Computed values

We ran HSE06 on YGaS3 (Cmcm) and found that its calculated band gap is 1.82 eV.
We ran r2SCAN on orthorhombic gold germanide (Au2Ge) (Pbcn) and found that its volume is 18.9 Å³/atom.
We ran r2SCAN+rVV10 on tetragonal scandium zirconium telluride (ScZr4Te4) (I4/m) and found that its volume is 25.2 Å³/atom.
When the (10-17) surface of KScS2 (R-3m) is calculated with r2SCAN, the surface energy is 0.48 J/m2.
We ran r2SCAN on a (20-25) slab of rhombohedral Mg2OsCu3 intermetallic (R-3m) and found that its surface energy is 1.65 J/m2.
When rhombohedral antimony telluride is calculated with r2SCAN+D4, the bulk modulus is 28 GPa. In the lab, it shows a bulk modulus of 44.8 GPa (single crystal).
When trigonal Ho2O2Se (P-3m1) is calculated with optB86b-vdW (remark: 4f moments left out), the magnetic moment is 0.00 μB/atom.
When rhombohedral barium strontium calcium oxide (BaSr8Ca18O27) (R-3m) is calculated with r2SCAN, the shear modulus is 70 GPa and the Young's modulus is 172 GPa.
We ran r2SCAN on monoclinic thallium neodymium telluride (TlNd3Te2) (C2/m) (remark: 4f moments left out) and found that its magnetic moment is 0.00 μB/atom.
We ran r2SCAN on Y5Pd2Te2 (Cmce) and found that its elongation of the equilibrium shape is 1, its flatness of the equilibrium shape is 1.729, its share of the equilibrium shape on its main form of face is 41 %, its mean surface energy of the equilibrium shape is 0.75 J/m², its formation energy of a 5 nm particle is -0.929 eV per atom and its sphericity of the equilibrium shape is 0.89.
When perovskite YTiO3 is calculated with r2SCAN+U, the density is 5.28 g/cm³ and the energy above competing phases is -42 meV/atom.
We ran r2SCAN+rVV10 on cubic thallium aluminum antimonide (Tl7AlSb8) (F-43m) and found that its volume is 35.7 Å³/atom.